* aluminum nitride, H$_\text{i}$-Zn$_\text{Al}$, charge -1, spin 1/2, about Cs symmetry, nucleus: N with 3 Al at 1.84 to 1.88 Å, 1 Zn at 2.04 Å and 1 H at 2.07 Å, 2.07 Å from the atom with the most spin, mean of 2 alike: PBEsol on HSE06 geometries (remark: this charge is never the stable one; the sign means little, as η is near 1) e²Qq/h (¹⁴N) 0.52 MHz